DFT results

Compound; Space group; System; Functional; Result
4H-CSi; #186; S incorporated on the Si sublattice, 4H structure, net charge 0, Cs-symmetric geometry; PBEsol at r²SCAN's lattice; interatomic distance d_S–C from the defect S, averaged over 3 adjacent C atoms 1.809 Å
cubic diamond (C); -; substitutional S impurity complexed with a substitutional S impurity, charge state +2, C_3v symmetry; PBEsol at r²SCAN's lattice; "mean bond length d_S–C over 3 bonds of the defect S that forms the shortest single S–C contact 1.662 Å; average distance to 3 neighbouring C atoms from the defect S whose closest C is further away 1.680 Å"